Within r2SCAN, polar o-HfO2 co-doped on the cation sublattice with Al (12.5%) and Mo (6.25%) (stress-free, one Hf26Al4Mo2O64 SQS, monodomain, 1 = long axis, 3 = polarization direction with fluorite as the nonpolar reference) (remark: not checked against measurements; uncertain, as one strain is very soft) is found to have a piezoelectric coefficient d33 of -4.1 pm/V, a piezoelectric coefficient d31 of -24.4 pm/V, a piezoelectric coefficient d32 of 1.1 pm/V, a piezoelectric coefficient d15 of -25.8 pm/V and a piezoelectric coefficient d24 of 3.5 pm/V.
An In–S defect pair (In_{Ge}–S_{Ge}) in diamond-cubic germanium (at the measured lattice, charge 0, spin 1/2, about C3v symmetry, nucleus: S with 3 Ge at 2.47 to 2.48 Å and 1 In at 2.65 Å, part of the defect, 2.47 Å from the atom with the most spin) was studied in DD-PBE0 on HSE06 geometries (remark: the cell is far too small for this state; sensitive to the k-mesh; the isotropic part lacks core polarization), where its ³³S hfcc a_iso equals 201 MHz and its ³³S anisotropic hf interaction constant b (A_parallel = a_iso + 2b) equals 2.71 MHz.
Within r2SCAN ΔSCF, an O atom (of a hydroxyl; neighbours In at 2.35 Å (which has 7 O), In at 2.43 Å (5 O), In at 2.46 Å (5 O); H at 0.969 Å; 0.97 Å from the defect) at interstitial H (charge -1; as a hydroxyl; nearest metals In at 2.6 Å, In at 2.7 Å, In at 2.8 Å, In at 2.8 Å and In at 2.9 Å) in glassy In2O3 (remark: a learned potential made the glass; metals trap two of the electrons, and in HSE06 such forms are almost never as stable as charge +1; includes a lasting rearrangement of the glass; without the cell's charged background, about 0.2 eV higher per unit of positive charge) is found to have an O 1s core-level shift (CLS) from the mean O binding energy in the pristine film of 1.04 eV.
Within LAK on r2SCAN geometries, an O atom (bonded to 4 In; 3.75 Å from the defect) at an O vacancy (charge +2; the missing O was bonded to 3 In; nearest metals In at 2.2 Å, In at 2.3 Å, In at 2.4 Å, Ga at 3.6 Å and Ga at 3.8 Å) in amorphous In-Ga-O with In:Ga = 3:1 (remark: such values missed their lab check; a learned potential made the glass; includes a lasting rearrangement of the glass) is found to have a nuclear quadrupole coupling constant C_Q of ¹⁷O of 2.49 MHz.
the reaction Ir(EtCp)(chd)* → Ir(cyclo[C(CHCH3)CHCHCHCH])(chd)* + H* on Ir(211) precovered with 1.6 (EtCp) per nm² (1.82 nm² cell, chd: 1,3-cyclohexadiene) was studied in harmonic transition-state theory on RPBE//rev-vdW-DF2 (remark: may be too fast, as any rise to the separated fragments isn't counted), where its base-10 logarithm of the reaction probability per incident gas molecule at 300 °C, if not blocked by the layer equals -29.4.
Zr diffusion along the coincidence interface of Cu(001) with TiN(001) (13:9 lattice match, 33.7° rotation, strains of 1.5% and 1.5% in TiN) was studied in r2SCAN (remark: this method missed its lab check; an idealized interface; may depend on the cell's width), where its activation energy difference relative to bulk diffusion, along the easiest direction equals 0.22 eV and its activation energy of the triple product sδD_gb minus that of bulk diffusion (easiest direction) equals -1.24 eV.
Within RPBE on rescaled r2SCAN geometries, decohesion at a (001) layer of nickel atoms substituting for molybdenum in molybdenum disilicide (space group I4/mmm) (C11b, Ni areal density 2.44 atoms/nm², i.e. 1 per 4 primitive cells of the cleavage plane, no net charge, cleavage between layers separated by 1.33 Å, symmetric Si termination) (remark: not checked against measurements) is found to have a W_sep(with Ni) − W_sep(pure) per Ni atom for rigid cleavage of -1.55 eV, a maximum traction under rigid separation (estimated at the r2SCAN peak-traction opening) of 28.8 GPa and a relative change in peak traction compared with the pure crystal, estimated at the r2SCAN peak opening of -10.6 %.
Within PBEsol ΔSCF on r2SCAN geometries, a N–Sn defect pair (N_{O}–Sn_{Hf}) in monoclinic hafnium oxide (charge +1, on the O site with 3 Hf at 2.04 to 2.14 Å, atom: Sn with 6 O at 2.05 to 2.53 Å and 1 N at 2.11 Å, part of the defect) (remark: such values missed their lab check, which had only other elements) is found to have a Sn 3d BE shift referenced to the tin-on-hafnium defect with charge 0 of -0.11 eV.
Within rev-vdW-DF2, gaseous Tl(C12H28NP2S2) (C12H28NP2S2 has SMILES CC(C)P(=S)(N=P([S-])(C(C)C)C(C)C)C(C)C) (from the crystal with space group P-1, Z = 2 per primitive cell) is found to have a net dipole moment of 1.95 D, a lowest vibrational frequency in the harmonic approximation of 18 cm^-1 and a d_avg(Tl–S) of 2.811 Å.
Within G0W0@ωB97X-D3(BJ)//ωB97X-D3(BJ), gaseous SnCl3(NC4H8) (name: trichloro(pyrrolidino)tin) (remark: not checked against measurements) is found to have a binding energy of the occupied level numbered 14 from the HOMO, degenerate sets counted once of 17.0 eV, a binding energy of the occupied level numbered 15 from the HOMO, degenerate sets counted once of 17.7 eV, a binding energy of the occupied level numbered 16 from the HOMO, degenerate sets counted once of 19.6 eV, a binding energy of the occupied level numbered 17 from the HOMO, degenerate sets counted once of 19.8 eV, a binding energy of the occupied level numbered 18 from the HOMO, degenerate sets counted once of 23.7 eV and a binding energy of the occupied level numbered 19 from the HOMO, degenerate sets counted once of 24.3 eV.
Within DD-PBE0, chlorine incorporated in place of oxygen in an amorphous oxide of In, Ga and Zn in the atomic ratio 3:1:1 (O site with Zn–O = 2.07 Å and In–O = 2.12, 2.16, 2.22 Å before defect formation) (remark: a learned potential made the glass; not checked against measurements; one site in one model) is found to have a Fermi level, counted upwards from the conduction band minimum, at which the ion takes two electrons and parts into a neutral O vacancy and a distant ion (charge +1) of 0.11 eV.
Within HISS, an Au substitutional on Mg in B1 magnesium oxide (N↑ − N↓ equivalent to 2 μB at q = +1 and 1 μB at q = 0) (remark: the spin is unsure; such values missed their lab check) is found to have a PL FWHM (0 K, hole capture, initial charge 0) of 0.69 eV.
O adsorbed on clean GaAs(110), coverage 2.2 nm⁻² (surface unit cell of 1.35 nm²) was studied in r2SCAN+rVV10 (remark: a rebuilt layer, which a real surface needn't reach; this method missed its lab check on level shifts), where its valence band maximum of the slab's upper half relative to vacuum equals -5.07 eV and its E_CBM − E_vac for the slab's top half equals -3.86 eV.
an excess boron atom in a-Ti35Si22N43 (in one cell, at the most stable site, with nearby atoms Si 1.96, Si 1.99, Si 2.01, Si 2.28, Ti 2.45, Ti 2.73, Ti 2.78 Å away) was studied in r2SCAN (remark: a learned potential made the glass), where its wavenumber of the lowest of three localised boron modes in a rigid host equals 354 cm^-1, its B local vibrational mode (LVM) frequency (middle of three, fixed host) equals 647 cm^-1 and its B vibrational frequency (frozen host, highest of three modes) equals 757 cm^-1.
Within RPBE on r2SCAN geometries, Zn migration by the vacancy mechanism in HfC (space group Fm-3m) (on C's site, paired with a vacancy of C, rich limits set by the pure elements or spontaneous vacancies, ignoring other compounds) (remark: the same calculation in r2SCAN missed its lab check; diffusion in real samples may be far faster) is found to have an E_a for diffusion, equilibrium c_v, Hf-rich of 3.36 eV and an E_a for diffusion, equilibrium c_v, C-rich of 4.48 eV.
cubic SrTiO3 (Pm-3m) with F on 1.23% of the O sites (6.2×10²⁰ cm⁻³) (periodic array of neutral dopants, at the undoped r2SCAN lattice, site symmetry 4/mmm) was studied in r2SCAN (remark: not checked against measurements; forms that distort the whole host were lower), where its mean NN distance d_NN of F equals 2.082 Å, its off-centre displacement of fluorine equals 0.00 Å and its avg. NN bond length of the replaced host atom (undoped) equals 1.953 Å.
A Ga atom (bonded to 5 O; to 6 O without the defect; 2.20 Å from the defect) at an O vacancy holding two H (charge +2; as one H on metal and a hydroxyl; the missing O was bonded to 3 Ga; nearest metals Ga at 1.9 Å, Ga at 2.2 Å, Ga at 2.3 Å, In at 3.5 Å and Ga at 3.7 Å) in amorphous In-Ga-O with In:Ga = 1:5 was studied in LAK on r2SCAN geometries (remark: such values missed their lab check; a learned potential made the glass), where its C_Q(⁷¹Ga) equals 7.9 MHz.
Within HSE06, a Ca–Ca defect pair (Ca_{Ga}–Ca_{Ga}) in hexagonal gallium nitride (energetically preferred configuration in each charge state) (remark: not checked against measurements) is found to have a ΔE_form at ε_vol = -1.5% (hydrostatic), q = -1, E_F at VBM of 420 meV, a ΔE_form at ε_vol = +1.5% (hydrostatic), q = -1, E_F at VBM of -414 meV, an E_form(ε_biax = -2%) − E_form(ε_biax = 0), (001) plane, q = -1, E_F = E_V of 942 meV, an E_form(ε_biax = +2%) − E_form(ε_biax = 0), (001) plane, q = -1, E_F = E_V of -1173 meV, a formation energy at -1% strain under [100] uniaxial stress relative to the unstrained crystal, charge state -1, energetically most favourable orientation, Fermi level at the valence band maximum of 122 meV and a formation energy at +1% strain under [100] uniaxial stress relative to the unstrained crystal, charge state -1, energetically most favourable orientation, Fermi level at the valence band maximum of -216 meV.
the gas-phase dissociative electron attachment e⁻ + CrO2(NMe2)2 → CrO(NMe2)2 + O⁻ was studied in ωB97M-V//ωB97X-D3(BJ) (remark: not checked against measurements; the double hybrid and the other functionals disagree), where its thermodynamic threshold energy at 0 K equals 3.08 eV.
the product complex of the gas-phase ligand exchange WOF4 + SiCl(CH3)3 → WOClF3 + SiF(CH3)3 (singlet) was studied in PW6B95-D3(BJ)//ωB97X-D3(BJ) (remark: not checked against measurements), where its H − H(separated reactants) at 298 K equals -75.5 kJ/mol.
A vanadium substitutional on Zn in ordered ZnSe0.25S0.75 (space group P-43m) (ordered alloy) was studied in DD-RSH-CAM (remark: this method missed its lab check on levels), where its PL band width W(300 K) for electron capture by the +1 state equals 0.41 eV.
Within r2SCAN+rVV10, bare anatase TiO2(001) after fluorine-for-oxygen substitution (3.1 O nm⁻² replaced, F:O exchange ratio 2:1) (surface unit cell of 1.28 nm²) (remark: the starting surface has a lower form) is found to have a number of cleaved back bonds in the supercell of 0.
Within r2SCAN+rVV10, the band of the wag of NH2 bonded to Hf (2 modes per cell) at the reacting site before the step N-H* + N-Hf(NH2)3* → (N)2Hf(NH2)2* + NH3 (earlier: HfCl4 binds at N-H and loses Cl as HCl, then NH3 replaces the grafted group's Cl with NH2, releasing HCl (three times)) on β-Si3N4(0001) surface terminated with 6.0 NH2 and 6.0 NH per nm² (1.5 nm² supercell) (remark: less sure, as it couples to atoms that were held) is found to have a weight of the assigned motion in the band of 44 %.
A Zn atom (bonded to 4 O; 2.38 Å from the defect) at an O vacancy holding two H (charge +2; as one H on metal and a hydroxyl; the missing O was bonded to 2 Ga and 1 Zn; nearest metals Ga at 1.8 Å, Zn at 2.2 Å, Ga at 2.9 Å, Zn at 3.1 Å and Ga at 3.2 Å) in amorphous Ga-Zn-O with Ga:Zn = 1:1 was studied in r2SCAN (remark: such values missed their lab check; a learned potential made the glass), where its ⁶⁷Zn quadrupolar coupling constant C_Q equals 17.4 MHz and its electric-field-gradient (EFG) asymmetry η equals 0.76.